First-principles data

orthorhombic GeSe, Hf_Ge; hybrid DFT (HSE06) (remark: a less sure level); zero-phonon line (ZPL) for hole capture at q = +1 0.81 eV; structural relaxation energy after a defect of charge +1 captures a hole 0.17 eV; average phonon energy for hole capture in charge state +1 22 meV; crossing-point barrier for nonradiative multiphonon hole capture by the center in charge state +1 0.59 eV; luminescence band maximum for radiative capture of a hole by the defect with charge +1 0.64 eV; free-to-bound emission linewidth at 300 K (hole capture in charge state +1) 0.23 eV